Computed values

Calculations on intermetallic Ta2RuAu (No. 129) with r²SCAN yield a total magnetic moment per atom of 0.00 Bohr magnetons per atom.
With r2SCAN+rVV10, we obtain for orthorhombic BiSbSe3 (No. 62) a total magnetic moment per atom of 0.00 Bohr magnetons per atom.
With r2SCAN+U+rVV10, we obtain for α-stannous oxide a total magnetic moment per atom of 0.00 Bohr magnetons per atom.
Calculations on Pb6S5 (lead sulfide) (No. 12) with r2SCAN+rVV10 yield a total magnetic moment per atom of 0.00 Bohr magnetons per atom.
Calculations on YGa3Ge (yttrium gallium germanide) (No. 2) with r²SCAN yield a total magnetic moment per atom of 0.00 Bohr magnetons per atom.
Calculations on Li7O2 (Pmmn) with r²SCAN yield a total magnetic moment per atom of 0.00 Bohr magnetons per atom.
With r²SCAN, we obtain for intermetallic PtGaAl (No. 64) a total magnetic moment per atom of 0.00 Bohr magnetons per atom.
Calculations on SnGeSi2 (R32) with r²SCAN yield a total magnetic moment per atom of 0.00 Bohr magnetons per atom.
With r²SCAN, we obtain for Sc2Ge (scandium germanide) (No. 51) (remark: the magnetic order is undecided) a total magnetic moment per atom of 0.00 Bohr magnetons per atom.
Calculations on intermetallic BaMg2Sn (No. 62) with r²SCAN yield a total magnetic moment per atom of 0.00 Bohr magnetons per atom.
Calculations on Ac2NI3 (C2/m) with vdW-DF-cx yield a total magnetic moment per atom of 0.00 Bohr magnetons per atom.
With HSE06, we obtain for Y2CoVN4 (yttrium cobalt vanadium nitride) (No. 12) (remark: the magnetic order is undecided) a total magnetic moment per atom of 0.12 Bohr magnetons per atom.
With r2SCAN+rVV10, we obtain for CoMnSe3 (Pmn21) (remark: the magnetic order is undecided) a total magnetic moment per atom of 0.20 Bohr magnetons per atom.
With r2SCAN+rVV10, we obtain for Ba2Zn11Mn2As2Te6Se6 (P2221) a total magnetic moment per atom of 0.00 Bohr magnetons per atom.
With r2SCAN+rVV10, we obtain for LiCuTe (lithium copper telluride) (No. 129) a total magnetic moment per atom of 0.00 Bohr magnetons per atom.
With r2SCAN+rVV10, we obtain for Na7AgPd4Te8 (Cm) a total magnetic moment per atom of 0.00 Bohr magnetons per atom.
Calculations on LiMgMnMoO4 (I-4m2) with r2SCAN+U yield a total magnetic moment per atom of 0.00 Bohr magnetons per atom.
With optB86b-vdW, we obtain for alpha-GeSe (Pnma) a total magnetic moment per atom of 0.00 Bohr magnetons per atom.
Calculations on intermetallic TiMnFeGa (No. 216) with r2SCAN+rVV10 yield a total magnetic moment per atom of 1.05 Bohr magnetons per atom.
With r2SCAN+rVV10, we obtain for LaYTiO5 (Pnma) a total magnetic moment per atom of 0.00 Bohr magnetons per atom.
With r²SCAN, we obtain for NbMn6Al6Si8 (niobium manganese aluminum silicide) (No. 139) a total magnetic moment per atom of 0.00 Bohr magnetons per atom.
Calculations on NaHg4SbTe3 (P-43m) with r2SCAN+rVV10 yield a total magnetic moment per atom of 0.00 Bohr magnetons per atom.
With r2SCAN+U, we obtain for vanadium(III) oxyfluoride (VOF) (No. 62) (remark: the magnetic order is undecided) a total magnetic moment per atom of 0.67 Bohr magnetons per atom.
Calculations on RhVS4 (P21/c) with r2SCAN+rVV10 yield a total magnetic moment per atom of 0.33 Bohr magnetons per atom.
Calculations on UReO6 (uranium rhenium oxide) (No. 7) with r2SCAN+rVV10 yield a total magnetic moment per atom of 0.00 Bohr magnetons per atom.
Calculations on K2SnTe3 (C2/m) with r²SCAN yield a total magnetic moment per atom of 0.00 Bohr magnetons per atom.
Calculations on Ba2Al2Te5 (barium aluminum telluride) (No. 166) with r²SCAN yield a total magnetic moment per atom of 0.00 Bohr magnetons per atom.
With r²SCAN, we obtain for intermetallic Co7Ir (No. 225) a total magnetic moment per atom of 1.78 Bohr magnetons per atom.
Calculations on Zn2Al2O5 (P21) with r²SCAN yield a total magnetic moment per atom of 0.00 Bohr magnetons per atom.
With r2SCAN+rVV10, we obtain for Ru2O2(SO4) (No. 62) a total magnetic moment per atom of 0.00 Bohr magnetons per atom.
Calculations on Sc2In3Ti6S16 (scandium indium titanium sulfide) (No. 160) with r²SCAN yield a total magnetic moment per atom of 0.00 Bohr magnetons per atom.
With r2SCAN+U+rVV10, we obtain for Sn3VO5 (tin vanadium oxide) (No. 12) (remark: the magnetic order is undecided) a total magnetic moment per atom of 0.00 Bohr magnetons per atom.